First-principles data

Calculations on interstitial hydrogen in an m-HfO2(001) stack contacted on both sides by TaC(001) electrodes (electrode side of interface 2, 3.8 Å from the interface, 7.5×10¹³ /cm²) with HSE06 (remark: one site in one model; only its sign was checked against measurements) yield a change in the barrier to electrons at the gate electrode (positive when the effective work function goes up) of 0.01 eV. Calculations on F interstitial in a stack of monoclinic ZrO2(010) between two TiN(001) electrodes (1.9 Å from the outermost atomic plane of the electrode at interface 1, 9.2×10¹³ cm⁻²) with r2SCAN (remark: one site in one model; the defect moves or rebonds away from this site; only its sign was checked against measurements) yield a change in the barrier to electrons at the gate electrode (positive when the effective work function goes up) of 0.07 eV.